Th2Ni17-type Zn17Gd2 by DFT-r2SCAN => magnetisation 0.011 T, spin polarisation at Fermi level -15 %